r2SCAN run on SrTi(AsO4)2 (C2/m) finished: electron density of states mass = 3.3 m_e, effective density of conduction states at 300 K = 1.5e+20 per cm³, distance to the next conduction band = 0.42 eV, hole mass = 3.0 m_e, hole density of states mass = 5.3 m_e, effective density of valence states at 300 K = 3e+20 per cm³
GW (G0W0@r2SCAN) run on tetragonal BaO2 finished: calculated band gap = 4.71 eV
HSE06 run on trigonal Ba3 O9 Pu1 Zr2 (P-3m1, #164) finished: calculated band gap = 3.74 eV
r2SCAN+rVV10 run on monoclinic Au3 Br2 Cs6 H1 (C2/m, #12) finished: volume = 43.8 Å³ per atom
r2SCAN+rVV10 run on monoclinic C8H17N5O5Zn (C2, #5) finished: electrons per atom (filled shells, Zn 3d) = 10, band centre from the valence band top (filled shells, Zn 3d) = -4.50 eV, electrons per atom (filled shells, C 2p) = 2.7, band centre from the valence band top (filled shells, C 2p) = -4.88 eV, electrons per atom (filled shells, O 2p) = 4.9, band centre from the valence band top (filled shells, O 2p) = -3.94 eV
r2SCAN run on tetragonal Sn9 Sr1 Y2 (P4/mmm, #123) finished: shear modulus = 21.5 GPa, Young's modulus = 57.2 GPa, Poisson ratio = 0.33, density = 6.91 g/cm³, hydrostatic bulk modulus = 55.9 GPa, universal anisotropy index = 0.82
r2SCAN run on tetragonal Co1 Ir4 Sc5 (P4/mmm, #123) finished: wavelength (dip in reflectance) = 410 nm, reflectance (dip in reflectance) = 35 %
r2SCAN+U run on cubic F6 In2 Mn1 Zn1 (Fm-3m, #225) finished: formation energy = -2.36 eV per atom
r2SCAN+rVV10 run on rhombohedral Ce3 Pu1 Rb3 S8 (R-3m, #166) finished: calculated whole band gap of the insulating spin = 3.07 eV
r2SCAN run on orthorhombic Cs2 F4 Sn1 (Cmcm, #63) finished: elastic constant (C11) = 18.7 GPa, elastic constant (C12) = 10.8 GPa, elastic constant (C13) = 3.4 GPa, elastic constant (C22) = 26.5 GPa, elastic constant (C23) = 4.8 GPa, elastic constant (C33) = 23.8 GPa
r2SCAN run on Ta4CrRu3 (P4/mmm) finished: mean Bader basin volume (Ta) = 14.1 Å³, mean Bader basin volume (Cr) = 12.7 Å³, mean Bader basin volume (Ru) = 18.1 Å³
r2SCAN+U+rVV10 run on orthorhombic F4 Mn1 (Pnma, #62) finished: electron mass (along a) = 0.63 m_e, electron mass (along b) = 38 m_e